First-principles data

According to PBEsol ΔSCF on r2SCAN geometries, interstitial Ag in monoclinic hafnia in P2_1/c, no. 14 (charge +1, atom: O with 3 Hf at 2.12 to 2.19 Å and 1 Ag at 2.13 Å, 2.1 Å from the defect) (remark: such values missed their lab check) has an O 1s XPS chemical shift vs. the equivalent site in the defect-free crystal of 0.38 eV and an O 1s XPS chemical shift vs. the mean of all oxygen sites in the defect-free crystal of 0.15 eV. At the r2SCAN+rVV10 level, Cu_4 on α-cristobalite SiO2(101) with 4.9 Cl/nm² (remark: this method missed its lab check; reactions weren't searched for, so a lower one may exist) shows a relative energy of the surface-bond-cleaving geometry versus the lowest-lying intact geometry of -2.01 eV.